## the gas-phase dissociative ionization e⁻ + WO(NH2) → WO⁺ + NH2 + 2 e⁻
r2SCAN-D4//ωB97X-D3(BJ) results
remark: not checked against measurements
thermochemical threshold energy at 0 K: 11.84 eV

## zinc-blende GeSi (F-43m), Be on Ge's site, ordered model, charge -2
HSE06 hybrid DFT results
remark: from a small supercell, whose images affect the defect strongly
on-site force constant of Be (in any direction): 10.0 eV/Å²

## bare TiN(100) surface, reaction Ru(EtCp)2 → C14H17Ru* + H* (by C-H scission, with the H going to the surface's N; Ru(EtCp)2 = bis(ethylcyclopentadienyl)ruthenium), 1.16 nm² surface unit cell, gas-phase pressure of 10 Pa
transition-state theory on r2SCAN+rVV10 results
remark: this method missed its lab check on sticking probabilities; crowded by its periodic images; its electronic state is in doubt; with estimated vibrations
log10 of the prefactor of the reaction from the adsorbed state in s⁻¹ (250 °C): 13.2
log10 of the rate constant of the reaction from the adsorbed state in s⁻¹ (250 °C): 5.4

## cyclo[C(CH₂CH₃)CH₂CH₂CH₂CHCH]* on Mo(111)
r2SCAN+rVV10//rev-vdW-DF2 results
remark: the same calculation in rev-vdW-DF2 missed its lab check
formation energy (against CH4(g) and H2(g)): 5.57 eV

## bare, unpassivated amorphous InGaZnO₄, B atom (in a molecule with no bond to the surface; bonded to 4 H and B; one of 2 alike) of intact adsorbed B2H6, areal coverage of 0.86 per square nanometer
r2SCAN+rVV10 results
remark: one small patch, and a learned potential made the glass; at best metastable, as a reacted form is lower
shortest bond length B-H: 1.18 Å
longest bond length B-H: 1.37 Å
bond length B-B: 1.73 Å
height above the adsorbate-free surface's top heavy atom: 1.4 Å

## diffusion of C within the plane of the Σ3 (111)/[11̄0] symmetric tilt GB of FCC Rh
RPBE results
remark: the same calculation in r2SCAN missed its lab check
migration barrier of the interstitial C (along [1-10]): 1.34 eV
migration barrier of the interstitial C (along [11-2]): 1.34 eV

## 4H-silicon carbide (#186), pair made of a boron atom occupying a silicon lattice site and interstitial carbon (B_Si–Cᵢ), 4H polytype, charge +1, on the Si site with 4 C at 1.88 to 1.89 Å, atom: B with 3 C at 1.46 to 1.57 Å, part of the defect
r2SCAN meta-GGA results
Bader charge of B (ground state): 1.87 e

## diamond cubic silicon (#227), pair made of interstitial carbon and interstitial hydrogen (Cᵢ–Hᵢ), charge 0, spin 1/2, about C1 symmetry, nucleus: C with 1 H at 1.10 Å and 3 Si at 1.84 to 1.91 Å, part of the defect, 1.84 Å from the atom with the most spin
DD-PBE0 on HSE06 geometries results
net spin on the atom (in its Voronoi cell): 0.016 electrons

## AlMe3 adsorbed on α-cristobalite SiO2(101) with 4.9 Si-CH3 per nm², molecularly adsorbed at 0.61 per nm²
ωB97M-V//r2SCAN+rVV10 results
remark: not checked against measurements; counts from the monomer, though the vapour can be largely dimers
adsorption energy (negative if bound): -0.45 eV

## Ru (P63/mmc), free-standing 0.64 nm thick (0001) film, 3 atomic layers, with 7.9 Cl atoms/nm² adsorbed in an ordered layer on the top face
RPBE on rescaled r2SCAN geometries results
remark: this method missed its lab check on elements' work functions
work function (mean of the top and bottom faces): 5.01 eV

## monoclinic hafnia (#14), silicon atom occupying a hafnium lattice site (Si_Hf), under the most favourable growth conditions for the dopant, Δμ_Si = 0 eV and Δμ_Hf = -2.11 eV relative to the elemental phases
r2SCAN with HSE06 band edges + a polaron self-interaction correction results
remark: not checked against measurements
formation energy with Fermi level at valence band top (charge +1): 1.83 eV

## monoclinic HfO₂(010) sandwiched between TiN(001) electrodes, O atom (bonded to 3 Hf at 2.06 to 2.18 Å; 4.4 Å into the monoclinic HfO2(010) from the electrode's outer plane) in a stack
PBEsol ΔSCF on r2SCAN geometries results
remark: atoms' shifts narrowly missed their lab check; one small model of the interface; the stack has a lower, rebuilt form; the oxide's binding energies are probably too high
core-level O 1s binding energy (from the Fermi level, calibrated to one measured line): 531.60 eV